When monoclinic S₄SiTe [P2/m] is calculated with r2SCAN+D3(BJ), the average nearest-neighbor distance at the 6-coordinate Si site is 2.347 Å. We ran r²SCAN on monoclinic K₂Na₂O₄Si [C2/m] and found that its average nearest-neighbor distance at the 6-coordinate Si site is 1.929 Å. We ran r²SCAN on monoclinic ordered Si₀.₂₅Ge₀.₇₅O₂ [P2/m] and found that its average nearest-neighbor distance at the 6-coordinate Si site is 1.805 Å.